r2SCAN+rVV10 gives Ca7O2Sb3 (space group I4/mmm, #139) a volume of 24 Å³/atom.
DFT (r2SCAN) predicts that Ag3In3Mg (space group R-3, #148) has a volume of 22 Å³/atom.
DFT (r2SCAN) predicts that the (100) surface of Ca4Mn2O7 (space group Cmce) has a surface energy of 0.9 J/m2.
r2SCAN+rVV10 gives the (100) surface of PdSO3 (space group P21/m) a surface energy of 0.2 J/m2.
r2SCANh gives BiAs (space group R3m) a theoretical least direct gap of 0.58 eV, a density of 8.22 g/cm³ and an energy above competing phases of -16 meV/atom.
r2SCAN+rVV10 predicts that Cu2GaAlS4 (space group I-4) has an elongation of the equilibrium shape of 1.26, a flatness of the equilibrium shape of 1, a share of the equilibrium shape on its main form of face of 53 %, a mean surface energy of the equilibrium shape of 0.76 J/m², a formation energy of a 5 nm particle of -0.726 eV per atom and a sphericity of the equilibrium shape of 0.92.
hybrid DFT (HSE06) predicts that Mn5O8 (space group C2/m, #12) has a net magnetic moment of 0.0 μB/atom.
r2SCAN+rVV10 gives CuHfKTe3 (space group Cmcm, #63) a formation energy of -0.9 eV/atom.
r2SCAN+D4 predicts that PSe2Zr2 (space group P63mc, #186) has a volume of 23 Å³/atom.
DFT (r2SCAN) predicts that the (001) surface of BaNi2Ge2 (space group I4/mmm) has an adsorption energy of H by r2SCAN of -0.02 eV, an adsorption energy of S by r2SCAN of -2.01 eV and an adsorption energy of H less that of S by r2SCAN of 1.99 eV.
hybrid DFT (HSE06) gives Au2CaO4 (space group I41/a, #88) a theoretical band gap of 3.4 eV.
DFT (r2SCAN) predicts that C2O6Ti (space group P21/c, #14) has a net magnetic moment of 0.0 μB/atom.